Relaxed structures from a DFT study of CO adsorbed on TiN(111), with a full layer of F in the places of the next N

They can include metastable forms and reference structures, such as a clean host or a free molecule. Learned potentials proposed many of the starting structures, and made any amorphous part.

A slab (CF12N36O13Ti48), relaxed in r2SCAN+rVV10 with the first 48 atoms held:
110
Lattice="10.3475 0 0 -5.1737 8.9612 0 0 0 26" pbc="T T F"
O 1.725 0 5
O 6.898 0 5
O -0.862 1.494 5
O 4.311 1.494 5
O 1.725 2.987 5
O 6.898 2.987 5
O -0.862 4.481 5
O 4.311 4.481 5
O -3.449 5.974 5
O 1.725 5.974 5
O -0.862 7.468 5
O 4.311 7.468 5
Ti 3.449 0 5.95
Ti 8.623 0 5.95
Ti 0.862 1.494 5.95
Ti 6.036 1.494 5.95
Ti -1.725 2.987 5.95
Ti 3.449 2.987 5.95
Ti 0.862 4.481 5.95
Ti 6.036 4.481 5.95
Ti -1.725 5.974 5.95
Ti 3.449 5.974 5.95
Ti -4.311 7.468 5.95
Ti 0.862 7.468 5.95
N 0 0 7.17
N 5.174 0 7.17
N 2.587 1.494 7.17
N 7.761 1.494 7.17
N 0 2.987 7.17
N 5.174 2.987 7.17
N -2.587 4.481 7.17
N 2.587 4.481 7.17
N 0 5.974 7.17
N 5.174 5.974 7.17
N -2.587 7.468 7.17
N 2.587 7.468 7.17
Ti 1.725 0 8.389
Ti 6.898 0 8.389
Ti -0.862 1.494 8.389
Ti 4.311 1.494 8.389
Ti 1.725 2.987 8.389
Ti 6.898 2.987 8.389
Ti -0.862 4.481 8.389
Ti 4.311 4.481 8.389
Ti -3.449 5.974 8.389
Ti 1.725 5.974 8.389
Ti -0.862 7.468 8.389
Ti 4.311 7.468 8.389
N 3.455 0.001 9.625
N 8.625 0.005 9.635
N 0.86 1.499 9.625
N 6.036 1.494 9.617
N -1.719 2.988 9.625
N 3.451 2.992 9.635
N 0.863 4.481 9.617
N 6.034 4.487 9.625
N -1.722 5.979 9.635
N 3.455 5.975 9.625
N -4.311 7.468 9.617
N 0.86 7.474 9.625
Ti 5.182 0.015 10.873
Ti 2.579 1.48 10.867
Ti 7.747 1.507 10.872
Ti 0.008 3.002 10.873
Ti 5.192 2.982 10.872
Ti 2.573 4.494 10.872
Ti 7.753 4.468 10.868
Ti 0.018 5.969 10.872
Ti 5.182 5.989 10.873
Ti -2.601 7.481 10.872
Ti 2.579 7.455 10.868
Ti -5.155 8.956 10.872
N 6.897 2.984 12.031
N 1.722 5.972 12.031
N -3.451 8.96 12.031
N 6.887 0.006 12.095
N -0.857 1.504 12.114
N 4.322 1.487 12.095
N 1.713 2.993 12.095
N -0.852 4.474 12.095
N 4.317 4.491 12.114
N 6.887 5.98 12.095
N -0.857 7.478 12.114
N 4.322 7.461 12.095
Ti 3.386 0.025 13.181
Ti 0.915 1.452 13.181
Ti 6.064 1.543 13.178
Ti 3.437 2.966 13.172
Ti 8.56 3.012 13.181
Ti 6.089 4.437 13.18
Ti 0.89 4.531 13.178
Ti -1.737 5.953 13.172
Ti 3.385 5.998 13.18
Ti 0.914 7.425 13.18
Ti -4.283 7.519 13.177
Ti 3.437 8.941 13.171
F 5.177 0.005 14.354
F 10.329 0.013 14.432
F 7.779 1.483 14.434
F 0.002 2.992 14.353
F 5.156 2.999 14.434
F 2.605 4.47 14.431
F -0.019 5.986 14.434
F 5.177 5.978 14.354
F -2.569 7.457 14.434
F 2.599 1.515 14.48
F -2.576 4.502 14.481
F 2.597 7.491 14.481
C 3.849 6.497 17.099
O 4.474 7.434 17.088

A slab (CF12N36O13Ti48), relaxed in r2SCAN+rVV10 with the first 48 atoms held:
110
Lattice="10.3475 0 0 -5.1737 8.9612 0 0 0 26" pbc="T T F"
O 1.725 0 5
O 6.898 0 5
O -0.862 1.494 5
O 4.311 1.494 5
O 1.725 2.987 5
O 6.898 2.987 5
O -0.862 4.481 5
O 4.311 4.481 5
O -3.449 5.974 5
O 1.725 5.974 5
O -0.862 7.468 5
O 4.311 7.468 5
Ti 3.449 0 5.95
Ti 8.623 0 5.95
Ti 0.862 1.494 5.95
Ti 6.036 1.494 5.95
Ti -1.725 2.987 5.95
Ti 3.449 2.987 5.95
Ti 0.862 4.481 5.95
Ti 6.036 4.481 5.95
Ti -1.725 5.974 5.95
Ti 3.449 5.974 5.95
Ti -4.311 7.468 5.95
Ti 0.862 7.468 5.95
N 0 0 7.17
N 5.174 0 7.17
N 2.587 1.494 7.17
N 7.761 1.494 7.17
N 0 2.987 7.17
N 5.174 2.987 7.17
N -2.587 4.481 7.17
N 2.587 4.481 7.17
N 0 5.974 7.17
N 5.174 5.974 7.17
N -2.587 7.468 7.17
N 2.587 7.468 7.17
Ti 1.725 0 8.389
Ti 6.898 0 8.389
Ti -0.862 1.494 8.389
Ti 4.311 1.494 8.389
Ti 1.725 2.987 8.389
Ti 6.898 2.987 8.389
Ti -0.862 4.481 8.389
Ti 4.311 4.481 8.389
Ti -3.449 5.974 8.389
Ti 1.725 5.974 8.389
Ti -0.862 7.468 8.389
Ti 4.311 7.468 8.389
N 3.455 0.001 9.625
N 8.625 0.005 9.635
N 0.86 1.499 9.625
N 6.036 1.494 9.617
N -1.719 2.988 9.625
N 3.452 2.992 9.635
N 0.863 4.481 9.617
N 6.034 4.486 9.625
N -1.722 5.979 9.635
N 3.455 5.975 9.625
N -4.311 7.468 9.617
N 0.86 7.474 9.625
Ti 5.182 0.015 10.873
Ti 2.579 1.481 10.867
Ti 7.747 1.507 10.872
Ti 0.008 3.002 10.873
Ti 5.192 2.982 10.872
Ti 2.572 4.494 10.872
Ti 7.754 4.468 10.867
Ti 0.019 5.969 10.872
Ti 5.182 5.989 10.872
Ti -2.601 7.481 10.872
Ti 2.579 7.455 10.868
Ti -5.155 8.956 10.873
N 6.897 2.985 12.031
N 1.723 5.972 12.031
N -3.45 8.96 12.031
N 6.887 0.006 12.094
N -0.857 1.503 12.114
N 4.322 1.487 12.095
N 1.713 2.993 12.095
N -0.852 4.474 12.094
N 4.317 4.49 12.114
N 6.887 5.98 12.094
N -0.857 7.478 12.114
N 4.323 7.461 12.094
Ti 3.387 0.026 13.181
Ti 0.915 1.452 13.181
Ti 6.065 1.543 13.178
Ti 3.436 2.965 13.172
Ti 8.56 3.012 13.18
Ti 6.09 4.438 13.179
Ti 0.89 4.53 13.177
Ti -1.737 5.952 13.171
Ti 3.385 5.999 13.18
Ti 0.915 7.427 13.18
Ti -4.282 7.518 13.178
Ti 3.436 8.939 13.171
F 5.177 0.005 14.353
F 10.329 0.011 14.433
F 7.78 1.484 14.434
F 0.002 2.992 14.353
F 5.156 2.998 14.432
F 2.605 4.472 14.434
F -0.019 5.985 14.434
F 5.175 5.979 14.353
F -2.567 7.458 14.431
F 2.598 1.515 14.48
F -2.574 4.501 14.483
F 2.598 7.488 14.481
O 5.942 4.561 17.083
C 6.412 5.583 17.132

A slab (CF12N36O13Ti48), relaxed in rev-vdW-DF2 with the first 48 atoms held:
110
Lattice="10.362 0 0 -5.181 8.9737 0 0 0 26.0364" pbc="T T F"
O 1.727 0 5.007
O 6.908 0 5.007
O -0.863 1.496 5.007
O 4.317 1.496 5.007
O 1.727 2.991 5.007
O 6.908 2.991 5.007
O -0.863 4.487 5.007
O 4.317 4.487 5.007
O -3.454 5.982 5.007
O 1.727 5.982 5.007
O -0.863 7.479 5.007
O 4.317 7.479 5.007
Ti 3.454 0 5.958
Ti 8.635 0 5.958
Ti 0.863 1.496 5.958
Ti 6.045 1.496 5.958
Ti -1.727 2.991 5.958
Ti 3.454 2.991 5.958
Ti 0.863 4.487 5.958
Ti 6.045 4.487 5.958
Ti -1.727 5.982 5.958
Ti 3.454 5.982 5.958
Ti -4.317 7.479 5.958
Ti 0.863 7.479 5.958
N 0 0 7.18
N 5.181 0 7.18
N 2.591 1.496 7.18
N 7.772 1.496 7.18
N 0 2.991 7.18
N 5.181 2.991 7.18
N -2.591 4.487 7.18
N 2.591 4.487 7.18
N 0 5.982 7.18
N 5.181 5.982 7.18
N -2.591 7.479 7.18
N 2.591 7.479 7.18
Ti 1.727 0 8.401
Ti 6.908 0 8.401
Ti -0.863 1.496 8.401
Ti 4.317 1.496 8.401
Ti 1.727 2.991 8.401
Ti 6.908 2.991 8.401
Ti -0.863 4.487 8.401
Ti 4.317 4.487 8.401
Ti -3.454 5.982 8.401
Ti 1.727 5.982 8.401
Ti -0.863 7.479 8.401
Ti 4.317 7.479 8.401
N 3.463 0.002 9.627
N 0.865 1.507 9.634
N 6.032 1.496 9.637
N 3.453 2.993 9.639
N 8.631 2.993 9.634
N 0.874 4.472 9.633
N 6.038 4.494 9.634
N -1.727 5.98 9.631
N 3.458 5.98 9.639
N -4.31 7.489 9.636
N 0.873 7.47 9.634
N 3.455 8.971 9.634
Ti 10.352 0.004 10.844
Ti 0.008 5.96 10.847
Ti -2.569 7.468 10.848
Ti 2.587 1.481 10.85
Ti 7.759 1.492 10.852
Ti -0.016 2.989 10.89
Ti 5.204 3 10.865
Ti 2.588 4.496 10.89
Ti 7.759 4.487 10.875
Ti 5.199 6.022 10.867
Ti 2.604 7.471 10.89
Ti 0.016 8.943 10.86
N 1.739 0.027 12.089
N 6.914 0.012 12.103
N -0.822 1.504 12.106
N 4.325 1.493 12.086
N 1.724 3.006 12.116
N 6.877 3.01 12.088
N -0.839 4.49 12.097
N 4.317 4.487 12.065
N 6.858 5.933 12.131
N 1.751 5.977 12.101
N 4.296 7.415 12.134
N -0.871 7.504 12.096
Ti 8.688 0.003 13.144
Ti -1.745 5.991 13.125
Ti 6.053 1.524 13.223
Ti 3.417 2.938 13.238
Ti 8.588 2.999 13.155
Ti -4.307 7.516 13.154
Ti 0.863 7.454 13.166
Ti 3.407 0.136 13.343
Ti 0.966 1.539 13.325
Ti 5.916 4.378 13.34
Ti 0.898 4.529 13.261
Ti 3.423 5.835 13.349
F -0.006 0.015 14.437
F 7.92 1.411 14.394
F -0.188 3.069 14.401
F -2.563 4.555 14.389
F -0.184 6.072 14.415
F -2.574 7.431 14.373
F 2.622 7.598 14.39
F 0.077 8.918 14.4
F 4.16 4.23 14.548
F 5.31 6.218 14.475
C 2.731 1.391 14.571
F 5.978 2.802 14.702
F 2.028 5.227 14.715
O 2.11 2.454 14.918

A slab (CF12N36O13Ti48), relaxed in vdW-DF2 with the first 48 atoms held:
110
Lattice="10.6041 0 0 -5.3021 9.1834 0 0 0 26.6448" pbc="T T F"
O 1.768 0 5.124
O 7.069 0 5.124
O -0.883 1.531 5.124
O 4.418 1.531 5.124
O 1.768 3.061 5.124
O 7.069 3.061 5.124
O -0.883 4.592 5.124
O 4.418 4.592 5.124
O -3.535 6.122 5.124
O 1.768 6.122 5.124
O -0.883 7.653 5.124
O 4.418 7.653 5.124
Ti 3.534 0 6.098
Ti 8.837 0 6.098
Ti 0.883 1.531 6.098
Ti 6.186 1.531 6.098
Ti -1.768 3.061 6.098
Ti 3.534 3.061 6.098
Ti 0.883 4.592 6.098
Ti 6.186 4.592 6.098
Ti -1.768 6.122 6.098
Ti 3.534 6.122 6.098
Ti -4.418 7.653 6.098
Ti 0.883 7.653 6.098
N 0 0 7.348
N 5.302 0 7.348
N 2.651 1.531 7.348
N 7.953 1.531 7.348
N 0 3.061 7.348
N 5.302 3.061 7.348
N -2.651 4.592 7.348
N 2.651 4.592 7.348
N 0 6.122 7.348
N 5.302 6.122 7.348
N -2.651 7.653 7.348
N 2.651 7.653 7.348
Ti 1.768 0 8.597
Ti 7.069 0 8.597
Ti -0.883 1.531 8.597
Ti 4.418 1.531 8.597
Ti 1.768 3.061 8.597
Ti 7.069 3.061 8.597
Ti -0.883 4.592 8.597
Ti 4.418 4.592 8.597
Ti -3.535 6.122 8.597
Ti 1.768 6.122 8.597
Ti -0.883 7.653 8.597
Ti 4.418 7.653 8.597
N 3.545 0.006 9.847
N 0.889 1.545 9.854
N 6.169 1.531 9.861
N 3.533 3.062 9.864
N 8.832 3.062 9.856
N 0.897 4.574 9.856
N 6.175 4.598 9.857
N -1.768 6.119 9.851
N 3.539 6.116 9.863
N 0.892 7.644 9.857
N -4.409 7.666 9.859
N 3.536 9.179 9.855
Ti -0.01 0.016 11.082
Ti 2.648 1.51 11.103
Ti 7.933 1.521 11.09
Ti -0.022 3.057 11.147
Ti 5.33 3.074 11.124
Ti 7.932 4.592 11.124
Ti 0.004 6.091 11.082
Ti 5.326 6.174 11.118
Ti -2.617 7.649 11.09
Ti 2.671 7.64 11.143
Ti 0.017 9.144 11.11
Ti 2.65 4.602 11.155
N 1.779 0.024 12.38
N 7.076 0.019 12.385
N -0.844 1.534 12.384
N 4.426 1.526 12.379
N 1.758 3.075 12.408
N 7.044 3.081 12.376
N -0.857 4.599 12.377
N 4.421 4.594 12.353
N 1.789 6.123 12.388
N 7.02 6.073 12.405
N 4.397 7.59 12.41
N -0.892 7.675 12.37
Ti 8.794 3.066 13.449
Ti -1.791 6.134 13.413
Ti -4.412 7.684 13.441
Ti 3.594 9.181 13.436
Ti 6.192 1.572 13.537
Ti 0.875 7.633 13.457
Ti 3.487 3 13.558
Ti 0.93 4.645 13.579
Ti 3.476 0.158 13.682
Ti 1 1.577 13.653
Ti 6.032 4.457 13.682
Ti 3.492 5.94 13.696
F -0.004 0.008 14.741
F 8.107 1.44 14.693
F -0.175 3.139 14.699
F -2.628 4.657 14.682
F -0.187 6.214 14.711
F -2.639 7.606 14.673
F 2.68 7.759 14.683
F 0.072 9.13 14.704
F 5.425 6.344 14.775
C 2.793 1.417 14.934
F 4.247 4.3 14.899
F 6.129 2.857 15.055
F 2.066 5.332 15.075
O 2.162 2.465 15.301

A slab (CF12N36O13Ti48), relaxed in RPBE with the first 48 atoms held:
110
Lattice="10.4686 0 0 -5.2343 9.066 0 0 0 26.3042" pbc="T T F"
O 1.745 0 5.058
O 6.979 0 5.058
O -0.872 1.512 5.058
O 4.361 1.512 5.058
O 1.745 3.022 5.058
O 6.979 3.022 5.058
O -0.872 4.533 5.058
O 4.361 4.533 5.058
O -3.489 6.044 5.058
O 1.745 6.044 5.058
O -0.872 7.555 5.058
O 4.361 7.555 5.058
Ti 3.489 0 6.02
Ti 8.724 0 6.02
Ti 0.872 1.512 6.02
Ti 6.107 1.512 6.02
Ti -1.745 3.022 6.02
Ti 3.489 3.022 6.02
Ti 0.872 4.533 6.02
Ti 6.107 4.533 6.02
Ti -1.745 6.044 6.02
Ti 3.489 6.044 6.02
Ti -4.361 7.555 6.02
Ti 0.872 7.555 6.02
N 0 0 7.254
N 5.234 0 7.254
N 2.617 1.512 7.254
N 7.852 1.512 7.254
N 0 3.022 7.254
N 5.234 3.022 7.254
N -2.617 4.533 7.254
N 2.617 4.533 7.254
N 0 6.044 7.254
N 5.234 6.044 7.254
N -2.617 7.555 7.254
N 2.617 7.555 7.254
Ti 1.745 0 8.487
Ti 6.979 0 8.487
Ti -0.872 1.512 8.487
Ti 4.361 1.512 8.487
Ti 1.745 3.022 8.487
Ti 6.979 3.022 8.487
Ti -0.872 4.533 8.487
Ti 4.361 4.533 8.487
Ti -3.489 6.044 8.487
Ti 1.745 6.044 8.487
Ti -0.872 7.555 8.487
Ti 4.361 7.555 8.487
N 3.498 0.003 9.726
N 0.875 1.522 9.733
N 6.094 1.512 9.737
N 3.489 3.024 9.739
N 8.72 3.024 9.733
N 0.884 4.516 9.733
N 6.1 4.54 9.735
N -1.744 6.041 9.73
N 3.494 6.04 9.74
N 0.882 7.547 9.733
N -4.354 7.567 9.736
N 3.491 9.064 9.733
Ti 10.457 0.008 10.955
Ti 2.614 1.496 10.958
Ti 7.835 1.507 10.96
Ti -0.017 3.019 11.007
Ti 5.258 3.032 10.982
Ti 2.616 4.541 11.01
Ti 7.836 4.533 10.99
Ti 0.008 6.017 10.954
Ti 5.254 6.087 10.979
Ti -2.592 7.546 10.957
Ti 2.633 7.545 11.005
Ti 0.017 9.031 10.971
N 1.757 0.024 12.219
N 6.985 0.013 12.23
N -0.83 1.518 12.233
N 4.371 1.509 12.218
N 6.953 3.04 12.217
N -0.85 4.537 12.223
N 4.363 4.532 12.194
N 1.768 6.044 12.228
N -0.88 7.579 12.219
N 1.739 3.037 12.254
N 6.931 5.995 12.258
N 4.34 7.493 12.261
Ti 8.775 0.004 13.274
Ti 8.686 3.026 13.283
Ti -1.76 6.056 13.254
Ti 0.866 7.536 13.292
Ti -4.356 7.582 13.283
Ti 6.118 1.545 13.356
Ti 3.45 2.961 13.38
Ti 0.907 4.585 13.389
Ti 3.436 0.147 13.484
Ti 0.988 1.546 13.463
Ti 5.976 4.415 13.47
Ti 3.453 5.89 13.481
F -2.586 4.602 14.538
F -2.603 7.508 14.524
F 2.647 7.682 14.543
F -0.003 0.015 14.59
F 8.021 1.422 14.551
F -0.186 3.109 14.553
F -0.197 6.149 14.57
F 5.366 6.292 14.636
F 0.08 9.011 14.554
C 2.759 1.396 14.727
F 4.203 4.264 14.704
F 6.04 2.812 14.861
F 2.042 5.269 14.868
O 2.138 2.443 15.117
